Computed values

| Crystal | Symmetry | System | Functional | Remark | Result | experiment |
|---|---|---|---|---|---|---|
| Ba4H10Ru | Cmmm | - | Meep, on r²SCAN with the gap of HSE06 | - | wire-grid extinction ratio (ER) at λ = 193 nm 28.8 dB; wire-grid transmittance T at λ = 193 nm 31 % | - |
| aluminum nitride (AlN) | Fm-3m | - | Boltzmann equation in the hybrid HSE06 | - | relative weight of the Wigner coherence term in κ_lat at 300 K (BTE with the HSE06 hybrid functional) 0.74 %; κph anisotropy ratio (max/min, 300 K, HSE06-BTE) 1.00; HSE06 Boltzmann-transport lattice thermal conductivity κl along the poorest-conducting direction at 300 K 80.67 W m-1 K-1; HSE06 mean relative line width of the phonon modes at 300 K from the Peierls-Boltzmann equation 0.75 %; direction-averaged lattice thermal conductivity κ_lat at 300 K from the HSE06 phonon BTE 80.67 W m-1 K-1; directionally averaged HSE06 κL at 300 K with 20 nm grains 23.6 W m-1 K-1 | AlN (wurtzite, P63mc): thermal conductivity 180 W/(m K) (ceramic) |
| N2ThZn | Cm | - | HSE06 | - | magnetization M 0.0 μ_B/atom | - |
| Cd2NiO4 | C2/m | - | r²SCAN+U | - | mean atomic volume 12 Å^3/atom | - |
| ordered FeSe1.5S0.5(012) | P21 | without spin polarization | r²SCAN+rVV10 | - | γ_surf 1.4 J/m2 | - |
| Ba5O15Pt2W2 | P321 | without spin polarization | r2SCAN | - | mass per unit volume 8.43 g/cc; cohesion energy 5.71 eV per atom | - |
| Mg4ZnS5 | I-4m2 | temperature: 300, grain: 20 | Boltzmann equation in PET-MAD, on a structure that the potential relaxed and DFT didn't | - | orientationally averaged κph at T = 300 K from the BTE with MLIP force constants 18.43 W m-1 K-1; κL along the highest-κL direction (BTE, MLIP, 300 K) 21.43 W m-1 K-1; smallest eigenvalue of κ_lat (ML potential, phonon BTE, T = 300 K) 12.41 W m-1 K-1; κL,max/κL,min at 300 K (MLIP, BTE) 1.73; isotopically pure mean κL at 300 K (MLIP, BTE) 19.45 W m-1 K-1; MLIP-predicted mean relative line width of the phonon modes at 300 K from the Peierls-Boltzmann equation 0.69 % | - |
| magnesium antimonide (Mg3Sb2) | P2/m | (001) slab | r2SCAN | - | ionization potential 4.3 eV | Mg3Sb2 (P-3m1): ionisation energy 3.8 eV (photoemission threshold) |
| LiO2V | Cmc21 | - | r²SCAN+U | - | G 61 GPa; elastic modulus (E) 157 GPa | - |
| Pb3As4O9 | R3m | (21-31) surface | r2SCAN | - | γ_surf 0.4 J/m2 | - |
| CsNaO6V2 | C2/c | - | r2SCAN | - | mean atomic volume 17 Å^3/atom | - |
| Tm2CuFeO6 | P21/c | - | r²SCAN+U | - | compression modulus 175 GPa | - |
| CsNdO2 | P63/mmc | - | r²SCAN+rVV10 | - | frequency of the highest optical mode at q = 0 neglecting LO–TO splitting 456 cm^-1; position of the strongest IR band 213 cm^-1; fraction of the total IR intensity in the strongest line 73 %; IR intensity of the strongest mode 2155 km/mol per formula unit; volume-normalized sum of all IR mode intensities 36.97 km/mol per Å³ | - |
| BaI2 | Pa-3 | - | HSE06 | - | formation energy per atom -2.0 eV per atom | BaI2 (Pnma): formation enthalpy -144.7 kcal/mol (298.15 K) |
| Ag3As12KSi6Sn4 | R3m | temperature: 300 | Boltzmann equation in r²SCAN+rVV10 | - | average κL at 300 K (BTE, r2SCAN) 0.97 W m-1 K-1; lowest directional κL at 300 K (r2SCAN, phonon BTE) 0.93 W m-1 K-1; anisotropy factor κ_lat(max)/κ_lat(min) at T = 300 K from the BTE with the r2SCAN meta-GGA 1.06; mean ratio of phonon line width to phonon frequency at 300 K (DFT-BTE, r2SCAN) 1.44 %; off-diagonal share of the lattice thermal conductivity at 300 K from r2SCAN Boltzmann transport 17.56 % | - |
| Tb2ScSe3 | P-3m1 | - | r2SCAN | 4f moments left out | magnetization M 0.0 μ_B/atom | - |